Calculated properties

We ran HISS on a sheet of In8Te2Se3S3 [Cm] (1 layer) and found that its mean electron effective mass is 0.22 m_e.
When Y substituting for La in LaScC [Pmmn] (1 in 12) is calculated with AM05 (remark: doubtful: it includes the strain energy of another functional's geometry), the substitution energy is -0.19 eV.
We ran GGA-PBEsol on the (010) MgSnPAs surface [No. 9] (12.7-Å-thick slab) and found that its ionization energy is 5.37 eV.
We ran PET-OMat-S (machine-learned potential) on the (010) surface of Cu2ZnSiSSe3 [Cm] (7.7 Å film) and found that its surface energy is 0.42 J/m2.
When the (010) surface of AuAg4Al [Cmmm] (12.5 Å film) is calculated with r²SCAN, the mean distance to the nearest neighbour is 2.813 Å, the distance between the film's outermost nuclei is 10.47 Å and the shortest distance between two atoms is 2.803 Å.
We ran HSE on CdGa4Sb4S [No. 160] and found that its volume is 28.3 Å³/atom.
When a neutral Ni vacancy (site 1 of 3) in La2IrNi4Sb3 [P-4m2] (30-atom cell) is calculated with PBEsol+DMFT, the largest lasting moment of a d shell in the paramagnet is 0.144 μB and the largest instantaneous moment of a d shell is 1.006 μB.
When a neutral B vacancy in Na3BS3 [C2/c] (28-atom cell) is calculated with r²SCAN, the mean outward shift of the defect site's first shell of neighbours is -0.217 Å and the largest shift of a host atom is 1.480 Å.
We ran WC on the (001) HfGe surface [No. 225] (5.4-Å-thick slab) (remark: doubtful) and found that its work function is 4.50 eV.
We ran r²SCAN on Pb8Bi4I3Br [No. 166] and found that its density of states within about 0.4 eV of the Fermi level is 0.059 states/eV per atom and its energy of mixing from Pb2BiI and Pb2BiBr in the R-3m structure is 3.490 meV/atom.
We ran HLE17 on Mg_Ti in anatase titania [No. 141] (substitution level 1/10) and found that its net spin moment of the cell is 2 μB and its largest spin moment on one atom is 0.217 μB.
We ran r²SCAN on the (010) Mg2Y3Au3In surface [No. 38] (13.0-Å-thick slab) and found that its surface energy is 1.42 J/m2.
When In substituting for Pt (site 1 of 2) in SnPt3Se8 [P-3m1] (1 in 9) is calculated with MS-PBEl (remark: doubtful: it includes the strain energy of another functional's geometry), the substitution energy is 0.17 eV.
When the (110) ordered HgSe0.5Te0.5 surface [No. 31] (8.0-Å-thick slab) is calculated with HSE, the ionization energy is 5.94 eV.
When Zn_Ga (site 1 of 7) in ordered Ga0.875Al0.125P [No. 160] (substitution level 1/21) is calculated with HSE, the computed gap between filled and empty levels is 0.000 eV.
When CrRuIr6 [No. 123] is calculated with PBEsol+DMFT, the largest lasting moment of a d shell in the paramagnet is 1.074 μB and the largest instantaneous moment of a d shell is 2.317 μB.